First-principles data

BPS4 in I-4 / DFT (PBEsol) / mean electron mass 2.06 m_e
Sc2GaN3 in I4/mmm / rev-vdW-DF2 (remark: doubtful) / mean electron mass 0.26 m_e